r²SCAN+rVV10 on rescaled r²SCAN geometries run on Al3 Ni2 (space group P-3m1, no. 164), migration of the fluorine interstitial (remark: not checked against measurements; the barrier within one plane is at rougher settings; one hop wasn't confirmed by a DFT saddle, so a barrier may be higher; reaching this path from the most stable site may cost more) finished: migration energy E_m within the (001) plane excluding ZPE = 1.16 eV, energy barrier to diffusion parallel to the (001) plane with zero-point vibrational energy from r2SCAN = 1.13 eV